Simulation summary

Q: What does PBEsol give for Na3LaSe3 (R-3, No. 148)?
A: The electron effective mass is 0.32 m_e.

Q: What does HSE06 give for ordered IrSnSe0.5S0.5 (Pc, No. 7) (-2.4% (010) biaxial strain)?
A: The electron effective mass is 2.52 m_e.

Task: estimate the r2SCAN result for ordered PbS0.25Te0.75 (R-3m, No. 166) (+3% (0001) biaxial strain).
Answer: electron effective mass 0.45 m_e

Q: What does HSE06 give for ilmenite-type lithium niobate (R-3, No. 148)?
A: The electron effective mass is 2.15 m_e.

Q: What does HSE06 give for Rb2TaSBr5 (I4mm) (on the lattice of Cs2TaSBr5) (remark: doubtful)?
A: The electron effective mass is 1.54 m_e.

Q: What does HSE06 give for Ca2SiS4 (P21/m)?
A: The electron effective mass is 0.61 m_e.

Q: What does SCAN give for Li2HCl (R-3m, No. 166) (+3% (0001) biaxial strain)?
A: The electron effective mass is 0.49 m_e.

Q: What does WC give for Ag3K2Br5 (C2/m, No. 12)?
A: The electron effective mass is 0.30 m_e.

Task: estimate the r2SCAN result for ordered CuAlSeTe0.5S0.5 (P1, No. 1).
Answer: electron effective mass 0.21 m_e

Task: estimate the HSE06+D3 result for C18H4F4N4Se4 (P-1, No. 2) (in the C18H4F4N4S4 lattice) (remark: doubtful).
Answer: electron effective mass 1.94 m_e

Q: What does LDA give for Mg2AsBiO6 (R3, No. 146)?
A: The electron effective mass is 0.74 m_e.

Task: estimate the GLLB-SC result for a freestanding sheet of SnS2 (tin disulfide).
Answer: electron effective mass 0.40 m_e

Q: What does PBEsol give for ordered NaTaSe1.5S0.5 (P3m1, No. 156)?
A: The electron effective mass is 0.46 m_e.

Task: estimate the rev-vdW-DF2 result for alpha-N (Pa-3) (-3.6% uniaxial strain along [110]).
Answer: electron effective mass 1.70 m_e

Task: estimate the LDA result for CdSr2H6 (I4/mmm, No. 139) (remark: doubtful: the gap is so narrow that the bands may be inverted).
Answer: electron effective mass 0.41 m_e

Q: What does PBEsol give for ScAu2LaO4 (C2/m, No. 12)?
A: The electron effective mass is 0.39 m_e.

Task: estimate the PBEsol result for Ga4AlAs3Sb2 (Imm2) (at 0.5 GPa) (remark: doubtful: the gap is so narrow that the bands may be inverted).
Answer: electron effective mass 0.02 m_e

Q: What does PBEsol give for AgK2Cs3Sb2 (R-3m, No. 166)?
A: The electron effective mass is 0.18 m_e.

Q: What does LDA give for SnSc2Se2Te2 (C2) (C2 order)?
A: The electron effective mass is 0.45 m_e.

Task: estimate the r²SCAN+D3(BJ) result for thiourea (CH4N2S) phase VI (2 GPa).
Answer: electron effective mass 1.67 m_e

Q: What does PBEsol give for Zn3STe2 (P3m1, No. 156) (remark: doubtful: the gap is so narrow that the bands may be inverted)?
A: The electron effective mass is 0.11 m_e.

Q: What does vdW-DF2 give for ordered Rb0.8K0.2H (R-3m, No. 166) (remark: doubtful)?
A: The electron effective mass is 0.50 m_e.

Q: What does HSE06+D3(BJ) give for C14H10N4O4 (P-1, No. 2) (uniaxial ε_[100] = -2.4%, ε_⊥ = 0) (remark: doubtful)?
A: The electron effective mass is 3.90 m_e.

Task: estimate the MGGAC result for CSe2 (Pbcn) (remark: doubtful).
Answer: electron effective mass 1.41 m_e